tetragonal Co1 Ni1 Si4(101) surface [P4/mmm], slab thickness = 6.2 Å by GGA-PBE (remark: doubtful) => electronic density of states near the Fermi level (within about 0.2 eV) 0.224 states/eV per atom
Pt2GeSi [Pmn21], (100) surface, 5.4 Å film by GGA-PBEsol => electronic density of states near the Fermi level (within about 0.2 eV) 0.440 states/eV per atom
orthorhombic C1 Ge1 Si4 [Imm2] by MS2 => electronic density of states near the Fermi level (within about 0.2 eV) 0.018 states/eV per atom
MnP-type palladium monosilicide(100) surface, slab thickness = 13.9 Å by DFT-LDA => electronic density of states near the Fermi level (within about 0.2 eV) 0.377 states/eV per atom
tetragonal Co1 Fe4(001) surface [I4/mmm], slab thickness = 21.4 Å by LDA (VWN) => electronic density of states near the Fermi level (within about 0.2 eV) 0.953 states/eV per atom, spin polarization ratio near the Fermi energy -28.30 %, largest single-site spin moment (m_max) 2.872 μ_B
tetragonal Co1 Fe2 Pd1(110) surface [P4/mmm], slab thickness = 3.9 Å by GGA-PBE => electronic density of states near the Fermi level (within about 0.2 eV) 0.907 states/eV per atom, spin polarization ratio near the Fermi energy -61.89 %
orthorhombic B4 Nb2 Sc1 V1(010) surface [Amm2], slab thickness = 6.6 Å by GGA-PBE => electronic density of states near the Fermi level (within about 0.2 eV) 0.725 states/eV per atom
marcasite-type nickel diarsenide(001) surface, slab thickness = 8.9 Å by WC => electronic density of states near the Fermi level (within about 0.2 eV) 0.499 states/eV per atom
tetragonal ordered Hf0.5Zr0.5N [P4/mmm] by GGA-PBEsol => electronic density of states near the Fermi level (within about 0.2 eV) 0.318 states/eV per atom, average electron speed at the Fermi level 9.870 10⁵ m/s
cubic cobalt (Co) [Fm-3m], (110) facet, slab thickness = 8.6 Å by GGA-PBE => electronic density of states near the Fermi level (within about 0.2 eV) 1.100 states/eV per atom, spin polarization ratio near the Fermi energy -70.97 %, largest single-site spin moment (m_max) 1.857 μ_B
orthorhombic Ni1 Pt1 Si2(100) surface [Pmn21], slab thickness = 3.5 Å by GGA-PBEsol => electronic density of states near the Fermi level (within about 0.2 eV) 0.665 states/eV per atom
SbAs, (11-20) film, about 10 Å thick, with Sn for the outermost Sb by DFT-LDA (remark: doubtful) => electronic density of states near the Fermi level (within about 0.2 eV) 0.501 states/eV per atom
ZrTi2N3 [C2/m], (100) surface, 19.6 Å film by GGA-PBEsol => electronic density of states near the Fermi level (within about 0.2 eV) 0.378 states/eV per atom
hexagonal niobium diselenide (NbSe2) [P63/mmc] by PBE+D3(BJ) => electronic density of states near the Fermi level (within about 0.2 eV) 0.915 states/eV per atom
CuSnO2 [P4mm] by PBE+D3(BJ) => electronic density of states near the Fermi level (within about 0.2 eV) 0.435 states/eV per atom, average electron speed at the Fermi level 3.300 10⁵ m/s
cubic Ta1 W3(110) surface [Fm-3m], slab thickness = 9.0 Å by GGA-PBE (remark: doubtful) => electronic density of states near the Fermi level (within about 0.2 eV) 0.693 states/eV per atom